Computed values

## Pb5Zr2Ti3O15 (space group Pmm2)
r2SCAN results
highest zone-centre line's Grüneisen parameter: -0.63
highest zone-centre line's slope with pressure: -5.87 cm⁻¹ per GPa
highest vibration at Γ, without the longitudinal shift: 736 cm⁻¹
slope with pressure of the highest Raman-active line: -5.87 cm⁻¹ per GPa
bulk modulus under hydrostatic pressure: 79 GPa